Computed values

According to rev-vdW-DF2 with HSE06 band edges, the Cu_i defect in MgAl2O4 spinel (μi = μi(pure element) for every species) (remark: a lower state may be missing; not checked against measurements) has a defect formation energy at mid-gap of 4.76 eV and a thermodynamically stable charge state at EF = E_VBM + Eg/2 of 1 e.